{"formula": "initial complex formed between Pt(CH₃)₂(CO) and N₂H₄ in the gas phase before the oxidative-addition step that yields Pt(CH₃)₂(NH₂)₂(CO)", "case": "singlet", "xc": "ωB97X-D3(BJ)", "interatomic distance for the N–N bond that undergoes cleavage [Å]": 1.43, "Mayer bond index of the scissile N–N bond": 1.05, "Pt–N distance for the shorter bond formed in the reaction [Å]": 2.19, "Pt–N bond order (Mayer) for the shorter of the bonds formed in the reaction": 0.39, "Pt–N distance for the longer bond formed in the reaction [Å]": 3.07, "bond order from Mayer analysis of the longer Pt–N bond formed on going from reactants to products": 0.00}